Simulation summary

1. the reaction SiH3CH3* → CH3* + SiH3* on Si-terminated NbSi2(10-12) precovered with 3.9 N(CH3)2 per nm², 1.53 nm² cell: harmonic transition-state theory on rev-vdW-DF2 (remark: this method missed its lab check on clean surfaces' barriers; an adsorbed state may be short-lived; the surface itself rearranges; the layer rearranges into a higher form than its reference, and a lower one may exist) log10 of the forward rate constant in s⁻¹ at 200 °C -11.1, log10 of the forward rate constant in s⁻¹ at 300 °C -7.5, log10 of the forward rate constant in s⁻¹ at 400 °C -4.9
2. reaction AlCl3* → AlCl2* + Cl* on Al-terminated RuAl(100) precovered with 2.5 Me-amd per nm², 1.61 nm² cell, Me-amd: N,N'-dimethylacetamidinate: harmonic transition-state theory on optB88-vdW//rev-vdW-DF2 (remark: the same calculation in rev-vdW-DF2 missed its lab check on clean surfaces' barriers; the layer rearranges into a higher form than its reference, and a lower one may exist; the barrier may be too high, as the path starts above the reactants' lowest state; the saddle has no imaginary mode on a rigid slab; may be too fast, as any rise to the separated fragments isn't counted) log10 of the forward rate constant in s⁻¹ at 200 °C 7.2, log10 of the forward rate constant in s⁻¹ at 300 °C 8.1, log10 of the forward rate constant in s⁻¹ at 400 °C 8.8
3. the reaction Si2H6* → 2 SiH3* on Ir(111) precovered with 3.1 acac per nm², 1.61 nm² cell, acac: acetylacetonate: harmonic transition-state theory on r2SCAN+rVV10//rev-vdW-DF2 (remark: the same calculation in rev-vdW-DF2 missed its lab check on clean surfaces' barriers; it may split as it lands; the layer has a lower arrangement that the search missed; the layer rearranges into a higher form than its reference, and a lower one may exist; the search may have missed a lower arrangement of the layer; the path may rise further; only an estimate, as no saddle converged) log10 of the forward rate constant in s⁻¹ at 200 °C 6.4, log10 of the forward rate constant in s⁻¹ at 300 °C 7.2, log10 of the forward rate constant in s⁻¹ at 400 °C 7.7
4. C2H5* → CH3* + CH2* on HfSi(210) (Si-term., b < c < a): harmonic transition-state theory on optB88-vdW//rev-vdW-DF2 (remark: the same calculation in rev-vdW-DF2 missed its lab check on barriers) log10 of the forward rate constant in s⁻¹ at 200 °C 0.1, log10 of the forward rate constant in s⁻¹ at 300 °C 2.4, log10 of the forward rate constant in s⁻¹ at 400 °C 4.1, log10(k_rev/s⁻¹) at 300 °C, per site at unit coverages 1.6
5. reaction TiCp2* → Ti(Cp)* + (Cp)* on Si/Ti-terminated Ti5Si3(0001): harmonic transition-state theory on RPBE//rev-vdW-DF2 (remark: the program warned about an electronic state) log10 of the forward rate constant in s⁻¹ at 200 °C 8.6, log10 of the forward rate constant in s⁻¹ at 300 °C 9.4, log10 of the forward rate constant in s⁻¹ at 400 °C 10.0, log10(k_rev/s⁻¹) at 300 °C, per site at unit coverages 2.5
6. Ta(CH3)3Cl2_ad → Ta(CH3)2Cl2_ad + CH3_ad on Ta-precovered TaSi2(10-12) (Si-term., 17.7 Ta_ad/nm²), in-plane cell area 1.53 nm²: harmonic transition-state theory on r2SCAN+rVV10//rev-vdW-DF2 (remark: the same calculation in rev-vdW-DF2 missed its lab check on clean surfaces' barriers; the surface itself rearranges; it may split as it lands; the layer has a lower arrangement that the search missed; the saddle is mainly another motion than the bond's breaking; may be too fast, as any rise to the separated fragments isn't counted) log10 of the forward rate constant in s⁻¹ at 200 °C 9.4, log10 of the forward rate constant in s⁻¹ at 300 °C 10.1, log10 of the forward rate constant in s⁻¹ at 400 °C 10.7
7. reaction Al(Me-amd)(CH3)2* → Al(Me-amd)(CH3)* + CH3* on Al-terminated Ni2Al3(10-11), Me-amd: N,N'-dimethylacetamidinate: harmonic transition-state theory on optB88-vdW//rev-vdW-DF2 (remark: the same calculation in rev-vdW-DF2 missed its lab check on barriers) log10 of the forward rate constant in s⁻¹ at 200 °C 7.2, log10 of the forward rate constant in s⁻¹ at 300 °C 8.2, log10 of the forward rate constant in s⁻¹ at 400 °C 8.9, log10(k_rev/s⁻¹) at 300 °C, per site at unit coverages 1.4, log10 of the probability of reaction per surface impingement from the gas at 300 °C 0.0
8. loss of one H atom from adsorbed CHCCH(O)CHCCH to the Rh(100) surface, leaving CHCCHCH(O)CC* and H*: harmonic transition-state theory on RPBE//rev-vdW-DF2 log10 of the forward rate constant in s⁻¹ at 200 °C 4.4, log10 of the forward rate constant in s⁻¹ at 300 °C 6.0, log10 of the forward rate constant in s⁻¹ at 400 °C 7.1, log10(k_rev/s⁻¹) at 300 °C, per site at unit coverages 7.1
9. reaction NiCp(NO)* → Ni(NO)* + (Cp)* on Al/Ni-terminated NiAl(110) precovered with 6.4 CH3 per nm², in-plane cell area 0.94 nm²: harmonic transition-state theory on RPBE//rev-vdW-DF2 (remark: a lower path may have been missed; only an estimate, as no saddle converged; may be too fast, as any rise to the separated fragments isn't counted; the reactant is unbound in this method, so this means little) log10 of the forward rate constant in s⁻¹ at 200 °C -3.3, log10 of the forward rate constant in s⁻¹ at 300 °C 0.0, log10 of the forward rate constant in s⁻¹ at 400 °C 2.3
10. reaction Me-amd* → CH3CNCH3* + CH3N* on Al/Cu-terminated θ-CuAl2(101), Me-amd: N,N'-dimethylacetamidinate: harmonic transition-state theory on RPBE//rev-vdW-DF2 log10 of the forward rate constant in s⁻¹ at 200 °C -0.9, log10 of the forward rate constant in s⁻¹ at 300 °C 1.5, log10 of the forward rate constant in s⁻¹ at 400 °C 3.2, log10(k_rev/s⁻¹) at 300 °C, per site at unit coverages 0.3
11. reaction C2H6* → 2 CH3* on Sc/Si-terminated ScSi(010) (axes c < a < b): harmonic transition-state theory on RPBE//rev-vdW-DF2 log10 of the forward rate constant in s⁻¹ at 200 °C -11.6, log10 of the forward rate constant in s⁻¹ at 300 °C -7.5, log10 of the forward rate constant in s⁻¹ at 400 °C -4.5, log10(k_rev/s⁻¹) at 300 °C, per site at unit coverages -8.4, log10 of the probability of reaction per surface impingement from the gas at 300 °C -22.9
12. reaction Ru(cyclo[C(C(CH3)2)CHCHC(CH3)CHCH])* → Ru* + cyclo[C(C(CH3)2)CHCHC(CH3)CHCH]* on Ru(10-11): harmonic transition-state theory on rev-vdW-DF2 (remark: this method missed its lab check on barriers; an adsorbate's ring lies on the surface, and has nearly left its metal) log10 of the forward rate constant in s⁻¹ at 200 °C -1.0, log10 of the forward rate constant in s⁻¹ at 300 °C 1.3, log10 of the forward rate constant in s⁻¹ at 400 °C 3.0
13. reaction Pt(CH2CHCH2)2* → Pt(CH2CHCH2)* + CH2CHCH2* on Si-terminated PtSi(011) (axes b < a < c) precovered with 3.8 CH3 per nm², in-plane cell area 1.58 nm²: harmonic transition-state theory on r2SCAN+rVV10//rev-vdW-DF2 (remark: the same calculation in rev-vdW-DF2 missed its lab check on clean surfaces' barriers; the layer rearranges into a higher form than its reference, and a lower one may exist; only an estimate, as no saddle converged; may be too fast, as any rise to the separated fragments isn't counted) log10 of the forward rate constant in s⁻¹ at 200 °C 8.8, log10 of the forward rate constant in s⁻¹ at 300 °C 9.6, log10 of the forward rate constant in s⁻¹ at 400 °C 10.2, log10(reaction probability per collision from the gas) at 300 °C, site blocking by the layer ignored 0.0
14. Hf(HF)NF2(a) → HfNF2(a) + HF(a), HfN(100), Hf/N termination: harmonic transition-state theory on r2SCAN+rVV10//rev-vdW-DF2 (remark: the same calculation in rev-vdW-DF2 missed its lab check on barriers; a reactant or product has no intact minimum) log10 of the forward rate constant in s⁻¹ at 200 °C 7.6, log10 of the forward rate constant in s⁻¹ at 300 °C 8.6, log10 of the forward rate constant in s⁻¹ at 400 °C 9.2
15. reaction NiCp(NO)* → Ni(Cp)* + NO* on Si-terminated NiSi2(111) precovered with 5.2 I per nm², in-plane cell area 1.15 nm²: harmonic transition-state theory on RPBE//rev-vdW-DF2 (remark: an adsorbed state may be short-lived; may be too fast, as any rise to the separated fragments isn't counted; the reactant is unbound in this method, so this means little) log10 of the forward rate constant in s⁻¹ at 200 °C 9.0, log10 of the forward rate constant in s⁻¹ at 300 °C 9.8, log10 of the forward rate constant in s⁻¹ at 400 °C 10.4
16. reaction Rh(CH2CHCH2)(CO)2* → Rh(CH2CHCH2)(CO)* + CO* on the Al/Rh termination of RhAl(110) precovered by CH2CHCH2 at 2.0 per nm², in-plane cell area 1.01 nm²: harmonic transition-state theory on rev-vdW-DF2 (remark: this method missed its lab check on clean surfaces' barriers; may be too fast, as any rise to the separated fragments isn't counted) log10 of the forward rate constant in s⁻¹ at 200 °C 9.9, log10 of the forward rate constant in s⁻¹ at 300 °C 10.5, log10 of the forward rate constant in s⁻¹ at 400 °C 11.0, log10(reaction probability per collision from the gas) at 300 °C, site blocking by the layer ignored 0.0
17. surface reaction HCOOH_ads → HCOO_ads + H_ads on Mo(110) with 1.7 × 10¹⁴ cm⁻² of preadsorbed C6H6, in-plane cell area 1.75 nm²: harmonic transition-state theory on r2SCAN+rVV10//rev-vdW-DF2 (remark: the same calculation in rev-vdW-DF2 missed its lab check on clean surfaces' barriers) log10 of the forward rate constant in s⁻¹ at 200 °C 9.3, log10 of the forward rate constant in s⁻¹ at 300 °C 10.0, log10 of the forward rate constant in s⁻¹ at 400 °C 10.5, log10(k_rev/s⁻¹) at 300 °C, per site at unit coverages -2.3
18. the reaction SiH4* + Br* → SiH3* + HBr* on Si-terminated tetragonal WSi2(112) precovered with 6.4 Br per nm², 1.24 nm² cell: harmonic transition-state theory on r2SCAN+rVV10//rev-vdW-DF2 (remark: the same calculation in rev-vdW-DF2 missed its lab check on clean surfaces' barriers; the surface itself rearranges; the layer rearranges into a higher form than its reference, and a lower one may exist; the layer has a lower arrangement that the search missed; the barrier may be too high, as the path starts above the reactants' lowest state) log10 of the forward rate constant in s⁻¹ at 200 °C, per site at unit coverages -13.7, log10 of the forward rate constant in s⁻¹ at 300 °C, per site at unit coverages -9.3, log10 of the forward rate constant in s⁻¹ at 400 °C, per site at unit coverages -6.1
19. Si2H6* → SiH3SiH2* + H* on the Si-terminated CoSi2(111) surface with 0.7 iPr-DAD/nm² preadsorbed, 1.49 nm² cell, iPr-dad: 1,4-diisopropyl-1,4-diazabutadiene: harmonic transition-state theory on RPBE//rev-vdW-DF2 (remark: the reactant is unbound in this method, so this means little) log10 of the forward rate constant in s⁻¹ at 200 °C 6.2, log10 of the forward rate constant in s⁻¹ at 300 °C 7.2, log10 of the forward rate constant in s⁻¹ at 400 °C 7.9
20. CH2CN* dissociating to CHCN* + H* on Al/Cu-terminated η2-CuAl(001) (b < c < a): harmonic transition-state theory on r2SCAN+rVV10//rev-vdW-DF2 (remark: the same calculation in rev-vdW-DF2 missed its lab check on barriers) log10 of the forward rate constant in s⁻¹ at 200 °C 0.0, log10 of the forward rate constant in s⁻¹ at 300 °C 2.3, log10 of the forward rate constant in s⁻¹ at 400 °C 3.9, log10(k_rev/s⁻¹) at 300 °C, per site at unit coverages 5.6
21. step Si3H8* + F* -> SiH3SiH2SiH2* + HF* on Si-terminated tetragonal MoSi2(112) at 14.5 F per nm² precoverage, in-plane cell area 1.24 nm²: harmonic transition-state theory on rev-vdW-DF2 (remark: this method missed its lab check on clean surfaces' barriers; the surface itself rearranges; the layer rearranges into a lower form than its reference; the layer has a lower arrangement that the search missed; the barrier may be far too high, as the path may not begin at the reactant's lowest pose; the layer rearranges into a higher form than its reference, and a lower one may exist; may include a further rebuilding of the surface) log10 of the forward rate constant in s⁻¹ at 200 °C, per site at unit coverages -22.2, log10 of the forward rate constant in s⁻¹ at 300 °C, per site at unit coverages -16.2, log10 of the forward rate constant in s⁻¹ at 400 °C, per site at unit coverages -12.0
22. loss of one H atom from adsorbed CHCHCHCHCHO to the Pt(111) surface, leaving CHCHCHCHCO* and H*: harmonic transition-state theory on rev-vdW-DF2 (remark: this method missed its lab check on barriers) log10 of the forward rate constant in s⁻¹ at 200 °C 9.1, log10 of the forward rate constant in s⁻¹ at 300 °C 9.7, log10 of the forward rate constant in s⁻¹ at 400 °C 10.2, log10(k_rev/s⁻¹) at 300 °C, per site at unit coverages 4.3
23. dissociation of adsorbed SiHBr2 into SiBr2* and H* on Si-terminated Mo5Si3(110): harmonic transition-state theory on rev-vdW-DF2 (remark: this method missed its lab check on barriers) log10 of the forward rate constant in s⁻¹ at 200 °C 6.2, log10 of the forward rate constant in s⁻¹ at 300 °C 7.5, log10 of the forward rate constant in s⁻¹ at 400 °C 8.4, log10(k_rev/s⁻¹) at 300 °C, per site at unit coverages 5.9
24. the reaction Co(acac)3* → Co(acac)2* + acac* on Co/Si-terminated CoSi(100) precovered with 14.1 Si per nm², 1.56 nm² cell, acac: acetylacetonate: harmonic transition-state theory on rev-vdW-DF2 (remark: this method missed its lab check on clean surfaces' barriers; the surface itself rearranges; may be too fast, as any rise to the separated fragments isn't counted) log10 of the forward rate constant in s⁻¹ at 200 °C 13.0, log10 of the forward rate constant in s⁻¹ at 300 °C 13.1, log10 of the forward rate constant in s⁻¹ at 400 °C 13.1